DFT results

As_S (site 2 of 2) in In2SeS [Pm, no. 6] (substitution level 1/8) was studied in PET-OMat-S+D3(BJ) (machine-learned potential), where its substitution energy equals 1.59 eV.